Formula	Space group	Method	Remark	Result
SnSiO4	C2	r2SCAN	doubtful	directionally averaged hole effective mass (harmonic mean) 5.129 m0
ZrMoN2	P-6m2	PBEsol	-	mean atomic volume 11 Å3/atom